HISS predicts that a Si dangling bond (backed by three Si, a centre of the Pb family) near the interface of Si(111)/SiO₂ system (d = 1.1 Å into Si from interface 1, εF at EV of Si, vs. H₂ molecules) (remark: one site in one model; not checked against measurements) has a formation energy from the H-passivated site (charge +1) of 0.93 eV, a formation energy from the H-passivated site (charge 0) of 1.17 eV and a formation energy from the H-passivated site (charge -1) of 2.58 eV.
RPBE on rescaled rev-vdW-DF2 geometries predicts that atomic N on the Ir(100) surface (1.7 N atoms/nm², most stable site) (remark: the same calculation in rev-vdW-DF2 missed its lab check on pure metals; the real surface reconstructs, unlike this one) has an adsorption energy (N taken from gaseous NH3 minus 3/2 H2, negative if exothermic) of 1.08 eV.
PBE0-D3(BJ) predicts that gaseous ReBr4 (remark: a ground state's spin is unsure) has a Re-Br distance (centre to ligand) of 2.370 Å, an intrinsic atomic orbital charge on the central Re of 0.97 e and a Bader charge on the central Re of 1.43 e.
r2SCAN meta-GGA gives a Zn atom (bonded to 4 O; 3.76 Å from the defect) at an O vacancy (charge 0; the missing O was bonded to 2 Ga and 1 Zn; nearest metals Ga at 1.3 Å, Zn at 1.9 Å, Ga at 2.5 Å, Ga at 3.1 Å and Zn at 3.4 Å) in amorphous InGaZnO4 (remark: not checked against measurements; a learned potential made the glass; with the core hole its sign may differ) an initial-state Zn 1s binding-energy shift (relative to its element's mean in the defect-free film) of 0.31 eV and an initial-state Zn 1s binding-energy shift (relative to the same atom without the defect) of 0.14 eV.
r²SCAN+rVV10 gives one Cs atom on free-standing pristine monolayer 1H-MoS2 (where it lands) a Bader charge of Cs of 0.91 e and a shortest Cs-S distance of 3.40 Å.
transition-state theory on optB88-vdW//r²SCAN+rVV10 gives the reaction Si-H* + MoOCl4 → Si-MoOCl3* + HCl on 4H-SiC(0001) with 1 ML of H (one atop each surface Si) (0.98 nm² periodic slab, gas held at 10 Pa) (remark: r2SCAN+rVV10 missed its lab check on sticking probabilities; a lower path may exist; a spin crossing wasn't calculated; an electron probably moves on adsorption; on the hexagonally stacked one of this polytype's two terraces; with estimated vibrations) a log10 of the rate constant of the reaction from the adsorbed state in s⁻¹ (250 °C) of -12.7.
DFT (PBEsol) predicts that the band of the Hf-Cl stretch of Cl bonded to Hf (one mode per cell) at the reacting site after the step HfCl4 → HfCl3* + Cl* on bare α-Al2O3(0001) (1.4 nm² cell) (remark: the product may have lower forms) has a mean length of the stretching bonds of 2.313 Å.
rev-vdW-DF2 on r²SCAN+rVV10 geometries gives the reaction Si-CH3 + HF → Si-F + CH4 of one molecule with one Si-CH3 bond in carbon-doped oxide (SiCOH) with one CH3 per Si (amorphous Si₂₂C₂₂O₃₃H₆₆ model) (attack at the Si of one SiO3C1 unit, 1.84 Å bond taken as typical, leaving C attached to 3 H and 1 Si at 109°, 111° and 113° to this bond) (remark: barely checked against measurements; the glass is a bond-switching model; probably about 0.2 eV too low, to judge by coupled cluster on molecules) a transition-state energy (relative to the free gas and the empty glass) of 1.45 eV and an activation barrier (from the molecule's lowest state beside the bond) of 1.85 eV.
HSE06 (relaxed in HSE06) + transition-state theory with r²SCAN prefactors predicts that an O vacancy in amorphous In-Ga-Zn oxide (In:Ga:Zn = 3:1:2) (168-atom sample no. 1) (remark: a learned potential made the glass; not checked against measurements; corrected for the glass's own relaxation) has a log10 of the defect's diffusivity in cm²/s (charge +2, at 100 °C) of -19.2, a log10 of the defect's diffusivity in cm²/s (charge +2, at 200 °C) of -15.4, a log10 of the defect's diffusivity in cm²/s (charge +2, at 300 °C) of -12.9 and a log10 of the defect's diffusivity in cm²/s (charge +2, at 400 °C) of -11.1.
transition-state theory on r²SCAN-D4//PBE0-D3(BJ) gives the gas-phase reaction AsI3 + NH3 → AsI2(NH2) + HI (remark: not checked against measurements; the saddle lies below the separated products; the barrier from the reactants' complex may be much higher) a log10 of the rate per molecule in s⁻¹ under 100 Pa of the co-reactant (200 °C) of -2.4, a log10 of the rate per molecule in s⁻¹ under 100 Pa of the co-reactant (300 °C) of -1.4 and a log10 of the rate per molecule in s⁻¹ under 100 Pa of the co-reactant (400 °C) of -0.7.
ωB97M(2) with measured sublimation enthalpies and rev-vdW-DF2's formation energy of the solid predicts that the reaction 2 Ni(iPr-dad)2(g) + SiCl4(g) + 2 H2(g) → Ni2Si(s) + 4 iPr-dad(g) + 4 HCl(g) (iPr-dad: 1,4-diisopropyl-1,4-diazabutadiene) (remark: the same calculation in ωB97M-V missed its lab check) has a reaction enthalpy at 298 K of 2.41 eV.
transition-state theory on RPBE//r²SCAN+rVV10 gives the etch step (*Ge)2(*SiF)SiF + HF(g) → (*Ge)(*SiF)SiF2 + *GeH (HF breaking the Si-Ge back bond; Ge in place of two of the site's Si neighbours) on F-terminated Si(100)-(2×1) (one F per dimer atom) (in-plane cell area of 1.18 nm²) (remark: r2SCAN+rVV10 missed its lab check on barriers) a log10 of the rate of crossing the barrier in s⁻¹ (from the gas at 1 Torr, per free site, 25 °C) of -20.9, a log10 of the rate of crossing the barrier in s⁻¹ (from the gas at 1 Torr, per free site, 250 °C) of -10.7 and a log10 of the rate of crossing the barrier in s⁻¹ (from the gas at 1 Torr, per free site, 600 °C) of -5.2.
r²SCAN ΔSCF on HSE06 geometries gives an added O atom (bonded to 1 H at 0.96 Å and 1 C at 1.40 Å with an angle of 110°; 0.5 Å into the amorphous SiO2 from the interface at the Si face (0001) of 4H-SiC) at a C dangling bond (backed by three C, a C on a Si site of the top layer) with added OH (charge 0; 0.2 Å into the amorphous SiO2 from the interface at the Si face (0001) of 4H-SiC) in a stack of SiO2 on the polar faces of 4H-SiC (model 4) (remark: atoms' shifts narrowly missed their lab check; one small model of the interface) a core-level O 1s binding-energy shift (relative to the mean line inside the amorphous SiO2 without the defect) of -0.36 eV.
ωB97X-D3(BJ) predicts that the gas-phase silylation Al(CH3)2Cl + SiH2Cl2 → Al(SiHCl2)(CH3)2 + HCl has a Al-Si distance (new bond in the first product) of 2.44 Å, a Al-Si Mayer bond order (new bond in the first product) of 0.80, a Hirshfeld charge on the Al in the first product of 0.51 e, a H-Cl distance (new bond in the second product) of 1.28 Å and a H-Cl Mayer bond order (new bond in the second product) of 0.99.
RPBE predicts that Mo4 cluster adsorbed on the bare theta-TaN(0001) surface with Ta termination (lowest-energy structure found, unreacted with the surface) (remark: the same calculation in r2SCAN+rVV10 missed its lab check) has a binding energy per atom against isolated adatoms (positive if bound) of 0.40 eV, an energy to detach one atom as an isolated adatom of 0.68 eV, an energy per atom relative to the bulk metal of 0.49 eV, a binding energy per atom against free atoms (positive if bound) of 5.16 eV and an energy to split into adsorbed clusters of 2 and 2 atoms of 0.19 eV.
HSE06 on r²SCAN geometries gives bismuth-doped SiGe (F-43m) with a dopant concentration of 7.3×10²⁰ atoms/cm³ (3.12% of the germanium replaced) (ordered alloy, periodically repeated neutral dopants, lattice constants fixed at the undoped r2SCAN values, no SOC) (remark: this method missed its lab check) a Fermi level above the valence band edge of 1.240 eV, an optical effective mass of the electrons of 0.346 m_e and a unscreened plasma energy of 1.71 eV.